Calculated properties

compound, symmetry, system, method, remark, result
"aqueous etch step in which water, assisted by NH₃, cleaves the Si-Si bond of the Si cluster model SiH₂(SiH₃)-SiH₃", -, "3 additional explicit water molecules, 1 M etchant, associative mechanism", LC-ωPBE-D3(BJ)/SMD//B3LYP-D4, this method missed its lab check, Gibbs energy of the product complex relative to the separated reactants (25 °C) -33.7 kJ/mol
gaseous InCl(NMe3), -, name: chloro(trimethylamine)indium, ωB97M-V//ωB97X-D3(BJ), -, change in the cation's energy on relaxing from the neutral's geometry -0.41 eV
gaseous Ge(vinyl)4⁺, -, "doublet, rearranged, cation of: tetravinylgermane", ωB97X-D3(BJ), -, Hirshfeld charge on the Ge atom 0.54 e; Hirshfeld spin population on the Ge atom 0.09
rutile SnO2, P42/mnm, "Mg on Sn's site, charge 0, spin 1, about C2v symmetry, nucleus: O with 2 Sn at 2.15 to 2.18 Å and 1 Mg at 2.22 Å, with the most spin, mean of 2 alike", r2SCAN on HSE06 geometries, in a test radical the isotropic part was over 25% off the all-electron value, isotropic ¹⁷O hyperfine coupling a -47.4 MHz; axial ¹⁷O hyperfine coupling b (A∥ = a + 2b) -59.1 MHz
"gas-phase electron–BiF₃ collision process yielding the BiF₂⁺ fragment ion, a neutral F atom and 2 free electrons", -, -, r2SCAN-D4//ωB97X-D3(BJ), not checked against measurements, thermochemical threshold energy at 0 K 13.19 eV
amorphous TiO2 with 4.1 OH per nm², -, "inhibitor layer of (dimethylamino)trimethylsilane (bound by SiMe3(NMe2) + H* → SiC3H9* + C2H7N), 1.46 nm² cell", HSE06-D3(BJ)//r2SCAN+rVV10, r2SCAN+rVV10 missed its lab check on layers' densities and losses; one patch of a glass that a learned potential made, reaction energy per added molecule (from 0 to 0.7 per nm²) -1.38 eV; reaction energy per added molecule (from 0.7 to 1.4 per nm²) -1.10 eV; reaction energy per added molecule (from 1.4 to 2 per nm²) -1.21 eV; reaction energy per added molecule (from 2 to 2.7 per nm²) -1.01 eV; reaction energy per added molecule (from 2.7 to 3.4 per nm²) -1.08 eV
unsupported 6-cation-layer Hf₀.₅Zr₀.₅O₂ (010) slab cleaved from the monoclinic P21/c phase, -, "Hf/Zr in alternate layers, double-sided adsorption, 2 H₂O per side, cell area 27 Å²", r2SCAN+rVV10, not checked against measurements, "mean cation Bader charge in cation layer 1 (counted from the surface, mean of both faces) 2.69 e; mean cation Bader charge in cation layer 2 (counted from the surface, mean of both faces) 2.66 e; mean cation Bader charge in cation layer 3 (counted from the surface, mean of both faces) 2.66 e"
N adatom on Ir(111), -, lowest-energy site at a coverage of 1.7 N/nm², BEEF-vdW on rescaled rev-vdW-DF2 geometries, the same calculation in rev-vdW-DF2 missed its lab check on pure metals, "adsorption energy (N taken from gaseous NH3 minus 3/2 H2, negative if exothermic) 0.73 eV"
wurtzite GaN co-doped with Zn (12.5% of cation sites) and Zr (12.5% of cation sites), -, "single-domain, fully relaxed Ga₃₆Zn₆Zr₆N₄₈ supercell, one special quasi-random structure", DFT (PBEsol), not checked against measurements, elastic constant C11 293 GPa; elastic constant C12 132 GPa; elastic constant C13 110 GPa; elastic constant C33 266 GPa; elastic constant C44 75 GPa
gas-phase dissociative electron attachment e⁻ + NiCp(OH) → Ni(OH)⁻ + Cp, -, -, PBE0-D3(BJ)//ωB97X-D3(BJ), not checked against measurements; a ground state's spin is unsure, thermochemical threshold energy at 0 K 2.39 eV
CH₂CO* + O* -> CHCO* + OH* on Ru (101̄1), -, -, rev-vdW-DF2, -, C-H distance in the transition state (breaking bond) 1.40 Å; H-O distance in the transition state (forming bond) 1.32 Å; magnitude of the transition state's imaginary frequency (rigid slab) 1563 cm-1; net Bader charge on the adsorbate in the transition state -1.39 e; zero-point correction to the forward barrier -0.19 eV
"H-precovered 4H-SiC(0001) surface with bilayer steps, bare only where the reaction needs open sites", -, "reaction Cl* + H* → HCl(g) (recombinative desorption) at two neighbouring atoms of a step's edge (C-Cl and C-H), 2.62 nm² simulation cell", r2SCAN+rVV10, -, zero-point correction to the reaction energy (to the separated products) -0.18 eV